formula; space group; method; result
Mn2TiS6; C2/m, monoclinic; r2SCAN+rVV10; "bulk over shear modulus 1.78; longitudinal sound speed 4.42 km/s; transverse sound speed 2.50 km/s; mean sound speed 2.78 km/s; Debye temperature 311 K; minimum lattice thermal conductivity 0.74 W/(m K)"
Mg4Pt2In5; P2/m, monoclinic; DFT (r2SCAN); "elastic constant (C11) 104 GPa; elastic constant (C12) 40.2 GPa; elastic constant (C13) 44.1 GPa; elastic constant (C22) 69.2 GPa; elastic constant (C23) 38.9 GPa; elastic constant (C33) 110 GPa"